| compound | system | theory | remark | relative contribution of the named vibration to the band [%] |
|---|---|---|---|---|
| hydroxylated (001) surface of monoclinic HfO2 with 7.6 bridging OH groups per nm² | band of the bend of OH bonded to three Hf (mixed with the bend of OH bonded to two Hf; antisymmetric Hf-O stretch of O bonded to three Hf; the lower in wavenumber of 2 such; one mode per cell) at the reacting site after the step O-H* + HfCl4 → O-HfCl3* + HCl, A_cell = 1.1 nm² | r2SCAN+rVV10 | the product may have lower forms; less sure, as it couples to atoms that were held | 29 |